{"formula": "MnZn", "sg": "P4/mmm", "case": "parallel spin alignment", "xc": "WC", "total magnetic moment per atom [μB per atom]": 1.4}
{"formula": "Ti3Au5", "sg": "P4/mmm", "xc": "WC", "total magnetic moment per atom [μB per atom]": 0.1}
{"formula": "FeNi5", "sg": "Cmmm", "case": "uniaxial strain ε = +4.5% along [001]", "xc": "DFT-PBEsol", "total magnetic moment per atom [μB per atom]": 1.0}
{"formula": "MoMnIr6", "sg": "P-6m2", "xc": "DFT-PBEsol", "remark": "not the ground state", "total magnetic moment per atom [μB per atom]": 0.3}
{"formula": "Nb4W2CoCu", "sg": "R-3m", "xc": "HISS", "total magnetic moment per atom [μB per atom]": 0.2}
{"formula": "Gd2SbO2", "sg": "I4/mmm", "xc": "DFT-PBEsol", "total magnetic moment per atom [μB per atom]": 2.8}
{"formula": "Ti2ZrMoS8", "sg": "P2/m", "case": "keeping the Ti2ZrMoSe8 lattice", "xc": "rVV10", "total magnetic moment per atom [μB per atom]": 0.2}
{"formula": "Mn2CoSi", "sg": "F-43m", "case": "keeping the Mn2CoZn lattice", "xc": "PBEsol+SOC", "remark": "doubtful", "total magnetic moment per atom [μB per atom]": 0.7}
{"formula": "FrCrF6", "sg": "R-3m", "case": "spins ferromagnetic", "xc": "DFT-HSE06", "total magnetic moment per atom [μB per atom]": 0.1}
{"formula": "Fe9Al2Ga", "sg": "C2/m", "case": "C2/m configuration", "xc": "DFT-HSE06", "remark": "doubtful: the cells may be in different spin or electronic states, so their differences needn't come from the stated change", "total magnetic moment per atom [μB per atom]": 2.0}
{"formula": "Ba3IrO6", "sg": "C2/m", "case": "biaxially strained by -1.2% in the (010) plane", "xc": "DFT-PBEsol", "total magnetic moment per atom [μB per atom]": 0.3}
{"formula": "Yb2Eu2Bi2O", "sg": "I4/mmm", "case": "+1.5% biaxial strain in the (001) plane", "xc": "DFT-PBEsol", "remark": "4f moments left out", "total magnetic moment per atom [μB per atom]": 2.0}
{"formula": "Cd5CrNi2O8", "sg": "P4/mmm", "xc": "DFT-PBEsol", "total magnetic moment per atom [μB per atom]": 0.4}
{"formula": "Ti3Co3Ge2Si", "sg": "P-62m", "case": "uniaxial strain ε = -3% along [11-20]", "xc": "SCAN", "total magnetic moment per atom [μB per atom]": 0.1}
{"formula": "Sn2MnSe3S3", "sg": "Cm", "xc": "DFT-PBEsol", "total magnetic moment per atom [μB per atom]": 0.3}
{"formula": "MgMnAu2", "sg": "Fm-3m", "xc": "r²SCAN+SOC", "total magnetic moment per atom [μB per atom]": 1.1}